Computed values

According to BLYP, HfZrSiGeO8 (space group I-4) has a calculated widest DOS gap near the Fermi level EF of 4.115 eV and a calculated energy of the lowest unoccupied state relative to the highest occupied state of 4.115 eV.
At the PET-OMat-S (machine-learned potential) level, tetragonal Hf5ZrN8 (space group I-4, no. 82) shows a Hill shear modulus of 28.56 GPa, a Young's modulus E in the Hill approximation of 80.26 GPa, a frequency of the highest optical mode at Γ in the computed cell of 784.1 cm-1, a ΔE_mix vs. I-43d Hf3N4 and I-43d Zr3N4 of 0.138 meV/atom and a ν_VRH of 0.405.